| formula | space group | case | method | remark | result |
|---|---|---|---|---|---|
| the reaction (Cp)* → cyclo[CCHCHCHCH]* + H* on Al-terminated NiAl(100) | - | - | rev-vdW-DF2 | this method missed its lab check; a much lower path may exist | activation energy from the adsorbed reactant 1.55 eV |
| cubic gallium monoarsenide | - | substitutional magnesium on the gallium site next to the hydrogen interstitial, most stable configuration of each charge state | HSE | the pair may not be bound | hydrostatic strain-induced shift in formation energy for charge state q = -2 at ΔV/V = -1.5%, with EF at the valence band maximum 68 meV; ΔEf at -2% biaxial strain in the (001) plane, lowest-energy defect orientation, q = -2, EF = E_VBM -88 meV; strain-induced shift in formation energy for the lowest-energy defect orientation, uniaxial stress along [110], -1% strain, q = -2, EF = E_VBM -118 meV |
| dissociation of adsorbed HCOOH into adsorbed HCOO and H on N(CH₃)₂-precovered Mo(110) (2.7 N(CH₃)₂ per nm²) | - | A = 1.12 nm² | rev-vdW-DF2 | this method missed its lab check on clean surfaces' barriers | activation energy from the adsorbed reactant 0.36 eV; reverse activation energy relative to the separately adsorbed products 1.78 eV; transition-state destabilization relative to the clean surface, both energies referenced to the gas (positive = less stable) -0.12 eV |
| clean wurtzite ZnO(101̄0) | - | ordered monolayer of the carboxylic acid C13H23F3O2 (R-COOH → RCOO* + H*, R = 12,12,12-trifluorododecyl, H* on a surface anion), coverage 2.98 molecules nm⁻², 1 per surface cell | BEEF-vdW on rev-vdW-DF2 geometries | not checked against measurements | monolayer formation energy per molecule from the uncoated substrate and the vapor (negative values favorable) -3.06 eV |
| cubic zirconium(IV) carbide (ZrC) | #225 | substitutional osmium on the carbon site | RPBE on r2SCAN geometries | not checked against measurements | Os impurity formation energy, referenced to bulk Os and diamond 7.02 eV |
| YF₃(010) slab with one more YF₃ unit | - | reaction Y* + 3 F* + CH4(g) → YF2(CH3)(g) + HF(g) at the added Y atom (originally bonded to 6 F), cell area 1.66 nm² | ωB97M-V//r2SCAN+rVV10 | r2SCAN+rVV10 missed its lab check on which materials etch | overall energy of reaction per atom etched 6.11 eV |
| Ru(CH3NC(CH3)NCH2)(Me-amd)(CO)2 adsorbed on Al/Ru-terminated RuAl(110) | - | Me-amd: N,N'-dimethylacetamidinate | rev-vdW-DF2 | this method missed its lab check | reaction energy of formation from solid ruthenium and the gases CH₄, NH₃, H₂O and H₂ 8.74 eV |
| amorphous In-Zn oxide (In:Zn = 5:1) | - | O atom (bonded to 4 In; 3.33 Å from the defect) at an O vacancy (charge 0; the missing O was bonded to 3 In; nearest metals In at 1.7 Å, In at 1.8 Å, In at 2.1 Å, In at 3.5 Å and In at 3.8 Å) | r²SCAN | such values missed their lab check; a learned potential made the glass; it may ionize in a larger cell | ¹⁷O quadrupolar coupling constant C_Q -2.48 MHz; EFG asymmetry parameter η 0.59 |
| acetylacetone (enol) adsorbed on fluorinated α-Al2O3(0001), with 5.1 terminal F and 5.1 bridging F per nm² | - | molecularly adsorbed at 0.73 per nm² | RPBE-D3//r2SCAN+rVV10 | not checked against measurements; a bond of the surface opens | binding energy to the surface (negative if bound) -1.26 eV |
| clean (111) surface of copper | - | surface Cu atom (bonded to 9 Cu, and to Ni of the adsorbate; level with the adsorbate-free surface's top heavy atom; one of 3 alike) beside the adsorbed product of the step Ni(CO)4 → Ni(CO)3* + CO*, surface concentration Γ = 1.14 nm⁻² | RPBE ΔSCF on r2SCAN+rVV10 geometries | its lab check passed, but had no case like this; the product may have lower forms | BE(Cu 2p3/2) relative to the Fermi edge with single-line experimental calibration 932.64 eV; EB(Cu 2p3/2) − EB(substrate Cu 2p3/2) -0.17 eV |
| hydroxylated monoclinic HfO2(001), with 7.6 bridging OH per nm² | - | etch step *Hf + *OH + HF(g) + NH3(g) → *Hf-F + H2O(g) + NH3(g) (HF turning OH into H2O, with NH3 as the proton's relay), 1.06 nm² cell | ωB97M-V//r2SCAN+rVV10 | not checked against measurements; a barrierless path may exist; a better way to the gas may need less; a higher saddle may lie on the way; the saddle covers only a later part of the step | largest cumulative energy rise from any state to a later one on the reaction and desorption pathway 2.42 eV |
| wurtzite aluminium nitride | #186 | substitutional scandium on the aluminum site next to substitutional yttrium on the aluminum site, most stable configuration of each charge state | HSEsol | the pair may not be bound; not checked against measurements | E(0/+) - E_VBM 0.08 eV; pressure coefficient of the (+1/0) transition level relative to the valence band maximum 2 meV/GPa; d(EC − ET)/dp, +1/0 level 41 meV/GPa |
| reaction Hf(HN(CH3)2)(N(CH3)2)Cp(NH)* → Hf(N(CH3)2)Cp(NH)* + HN(CH3)2* on Hf/N-terminated HfN(100) | - | - | rev-vdW-DF2 | - | d(Hf–N) at the transition state for the bond being cleaved 3.02 angstrom; absolute value of the transition-state imaginary frequency, frozen slab 47 cm^-1; Q_ads^TS (Bader, net) -0.80 e; ZPE(TS) − ZPE(reactant state) 0.00 eV |
| amorphous SnO2 | - | one Ne atom, at one cell's bottleneck, in a ring of 5 Sn and 5 O atoms, centred 1.64 Å from the nearest atom of the undisturbed glass, closest contact Ne to O 2.19 Å | r2SCAN on r2SCAN+rVV10 geometries | not checked against measurements; a learned potential made the glass | bottleneck energy of the easiest permeation path through the glass, relative to the permeant in vacuum 2.88 eV; percolation barrier for diffusion through the glass, measured from the deepest site 2.23 eV |
| amorphous gallium zinc oxide with an atomic Ga:Zn ratio of 5:1 | - | Zn atom (bonded to 5 O; to 4 O without the defect; 2.95 Å from the defect) at interstitial H (charge -1; as a hydroxyl; nearest metals Ga at 2.4 Å, Ga at 2.6 Å, Zn at 2.6 Å, Ga at 2.7 Å and Zn at 2.9 Å) | HSE06 on r2SCAN geometries | such values missed their lab check; a learned potential made the glass; metals trap two of the electrons; includes a lasting rearrangement of the glass; the sign means little, as η is near 1 | ⁶⁷Zn quadrupolar coupling constant C_Q -20.2 MHz |
| parallel bilayer of WSi2N4 in AbBcBbA AbBcBbA stacking | - | P = 1 GPa along the layer normal, ABC notation starting at the bottom, uppercase for anion sites | r2SCAN+rVV10 | not checked against measurements | energy (enthalpy) relative to AbBcBbA BcCaCcB stacking 85.95 meV per unit cell; interlayer gap Δz between the interfacial atomic planes 3.362 angstrom |